Computed values

formula  space group  functional  energy of mixing from MgSiP2 and MgSiAs2 in the I-42d structure [meV/atom]
MgSiAsP  I2_12_12_1, #24  WC  4.097